Calculated properties

amorphous In-Ga oxide (In:Ga = 1:5), O atom (neighbours Ga at 1.90 Å (which has 4 O), Ga at 1.98 Å (4 O), Ga at 2.01 Å (4 O); 1.87 Å from the defect) at an O vacancy (charge +2; the missing O was bonded to 3 Ga; nearest metals Ga at 1.8 Å, Ga at 1.9 Å, Ga at 3.3 Å, Ga at 3.5 Å and Ga at 3.6 Å), 1 eV broadening, energy scale calibrated to ZnO's measured peak
functional: r2SCAN with a full core hole
remark: not checked against measurements; a learned potential made the glass; includes a lasting rearrangement of the glass
O K-edge XAS peak cross-section (1st of 4 peaks): 2.12 Mb
O K-edge absorption cross section at the 2nd of 4 peaks: 0.60 Mb
absolute height of the 3rd of 4 oxygen K-edge absorption peaks: 0.59 Mb
O K-edge NEXAFS peak height (absolute cross section, 4th of 4 peaks): 0.50 Mb

amorphous oxide with a metal composition of In:Ga:Zn = 2:1:1, O atom (neighbours Ga at 1.90 Å (which has 4 O), In at 2.12 Å (5 O), In at 2.29 Å (6 O), In at 2.32 Å (5 O)), quenched, defect-free, sample ID 5, 1 eV broadening applied, energy calibrant: measured ZnO peak
functional: r2SCAN with half a core hole
remark: not checked against measurements; a learned potential made the glass
O K-edge XAS peak cross-section (1st of 2 peaks): 1.14 Mb
O K-edge absorption cross section at the 2nd of 2 peaks: 0.98 Mb